Calculated properties

Task: estimate the HSE06 result for K₂Se₃ (Pnma).
Answer: formation enthalpy -0.88 eV/atom

Q: What does r2SCAN give for ScTc (Pmma)?
A: The formation enthalpy is -0.03 eV/atom.

Task: estimate the PBE0 result for K2ZnF4 (I4/mmm).
Answer: formation enthalpy -2.75 eV/atom

Q: What does PBE give for Ti₅Ga₄ (P6₃/mcm)?
A: The formation enthalpy is -0.44 eV/atom.

Task: estimate the r²SCAN+rVV10 result for ThOsO4Cl4 (F-43m).
Answer: formation enthalpy -1.62 eV/atom

Q: What does r²SCAN+rVV10 give for orthorhombic Bi₂Se₃ (Pnma)?
A: The formation enthalpy is -0.36 eV/atom.
As measured, Bi2Se3 (R-3m) has a formation enthalpy of -140.2 kJ/mol.

Q: What does r²SCAN+D4 give for H₂SiO (P-4)?
A: The formation enthalpy is -1.08 eV/atom.

Task: estimate the r2SCAN result for VTe₂ (C2/m).
Answer: formation enthalpy -0.45 eV/atom

Q: What does r²SCAN+rVV10 give for Mg3NiO4 (Pm-3m)?
A: The formation enthalpy is -2.59 eV/atom.

Task: estimate the r2SCAN result for L10 MnPt.
Answer: formation enthalpy -0.76 eV/atom

Task: estimate the r2SCAN result for SrSc2ThO6 (P21/m).
Answer: formation enthalpy -3.78 eV/atom

Q: What does r2SCAN give for NaLaMg₄P₄ (P2/c)?
A: The formation enthalpy is -1.03 eV/atom.

Q: What does r²SCAN+rVV10 give for Mg₂CrRuO₆ (P-31c)?
A: The formation enthalpy is -2.21 eV/atom.

Q: What does PBE give for Ba₂LaInSe₃S₂ (Cmc2₁)?
A: The formation enthalpy is -1.71 eV/atom.

Q: What does r²SCAN+U+rVV10 give for VReBr₆ (P31m)?
A: The formation enthalpy is -0.73 eV/atom.

Q: What does r²SCAN+rVV10 give for CsAsSO6 (P21/m)?
A: The formation enthalpy is -1.64 eV/atom.

Task: estimate the r²SCAN+rVV10 result for VTcI₆ (Pmn2₁).
Answer: formation enthalpy -0.49 eV/atom

Task: estimate the r²SCAN+U result for NaCrF₄ (Fdd2).
Answer: formation enthalpy -3.03 eV/atom

Task: estimate the PBEsol result for Zr₃Be₅Zn (P-62m).
Answer: formation enthalpy -0.18 eV/atom

Task: estimate the PBE result for Ta3OsB3 (Cmcm).
Answer: formation enthalpy -0.66 eV/atom

Q: What does PBE give for YbPt (Pm-3m)?
A: The formation enthalpy is -1.00 eV/atom.

Q: What does r2SCAN give for LaNi₂H₆ (P6/mmm)?
A: The formation enthalpy is -0.46 eV/atom.

Task: estimate the r2SCAN result for Ba2ScNbO6 (P-3m1).
Answer: formation enthalpy -3.38 eV/atom

Q: What does r2SCAN give for Li₄CrO₄ (Cmcm)?
A: The formation enthalpy is -2.17 eV/atom.